DFT results

Crystal; Space group; Case; Method; Result
Rb₃PBr₆; No. 225; pressurized to 1 GPa; hybrid DFT (HSE06); computed direct band gap 3.220 eV
CuBiTe2; R3m; -; DFT-PBE; "density of states within about 0.2 eV of the Fermi energy 0.383 states/eV per atom; mean Fermi speed 4.139 10⁵ m/s"
Ge₃C; No. 11; -; PET-OMAD-S (machine-learned potential); cell volume per atom 17.2 Å³/atom
GeBiSbS₄; No. 160; (0001) biaxial strain, ε = -1%; DFT (LDA); cell volume per atom 21.9 Å³/atom